Calculated properties

Compound  Space group  Case  Functional  Remark  Substitution energy E_sub [eV]
In₂PSb  #2  Ge_P center (6-fold site), 1 in 9  SevenNet-l3i5 (machine-learned potential)  -  0.35
SnGe₅C₂  #8  P_C center (next to 4 Ge), 1 in 8  PBEsol  doubtful: it relaxed to a cell whose proportions differ from the given one's by over 8%  -1.62
hafnium tritelluride  #11  Nb_Hf center, 1 in 8  optB88-vdW  doubtful: it includes the strain energy of another functional's geometry  1.27
HfSTe  P-3m1  Bi substituting for Te, 1 in 8  r2SCAN+D3(BJ)  doubtful  1.68
hexagonal cadmium(II) telluride  -  Se_Cd center, 1 in 18  PBEsol  -  2.03
Sc2ZrGa2  P4/mbm  Sn substituting for Ga, 1 in 12  PBEsol  -  -0.09
Ti₈C₄O₃  #12  Ge_C center (site 3 of 3), 1 in 8  r2SCAN  -  4.23
Sb₂SeTe₂  #2  As_Se center (6-fold site), 1 in 6  PET-MAD-S 1.6+D3(BJ) (machine-learned potential)  -  0.85
GaAl₅  #187  Sn_Ga center, 1 in 4  r2SCAN+D3(BJ)  -  0.80
Rb₂Co₂NiS₄  #69  Au_Ni center, 1 in 4  r2SCAN  -  1.74
Sn₃Te  #123  Pb_Sn center (next to 4 Sn and 2 Te), 1 in 24  r2SCAN+SOC  doubtful: it includes the strain energy of another functional's geometry  -0.08
Y₂C₃N₆  #12  Ru_Y center, 1 in 6  HSE06  doubtful: it includes the strain energy of another functional's geometry  7.97